Simulation summary

Q: What does r²SCAN give for ReRu2Al3Ge2 in P4mm?
A: The volume is 13.9 Å³/atom.

Q: What does evGW0 give for ZnAl2GeN4 in Pmn21?
A: The calculated band gap is 5.09 eV.

Q: What does r²SCAN+rVV10 give for disodium trisulfide in #63?
A: The energy of formation is -0.77 eV/atom.
When Na2S3 (phase not stated) is measured, the formation enthalpy is -103.4 kcal/mol, or -0.8968 eV/atom (298 K).

Task: estimate the isotropic Eliashberg theory in r²SCAN result for Be3TiN3 in P63/mmc (spin-orbit: if heavy).
Answer: superconducting temperature by isotropic Eliashberg theory in r2SCAN, with any correction for spin-orbit coupling 6.4 K

Task: estimate the a fit to the RPA's screening (on r²SCAN's bands) result for Ba1 H1 P1 Sr1 in #14.
Answer: inverse range of the screening 1.18 Å⁻¹

Q: What does r²SCAN+D4 give for Ga2 Se1 Te1 in #186?
A: The density is 5.22 g/cm³ and the energy above competing phases is 33 meV/atom.

Q: What does r²SCAN give for γ-Cu3Sn in Fm-3m?
A: The spin polarisation of the current, negative for the minority spin is 0.00 %, the lowest plasma frequency of any direction is 7.90 eV, the highest plasma frequency of any direction is 7.90 eV, the resistivity times mean free path is 10.1 10⁻¹⁶ Ω m², the resistivity times mean free path, along the best axis is 10.1 10⁻¹⁶ Ω m² and the resistivity times mean free path, along the worst axis is 10.1 10⁻¹⁶ Ω m².

Q: What does r²SCAN give for titanium molybdenum gallium hydride (Ti5MoGa2H2) in #123?
A: The largest atomic moment is 0.23 μB, the magnetisation is 0.08 T and the size of the spin polarisation at Fermi level is 25 %.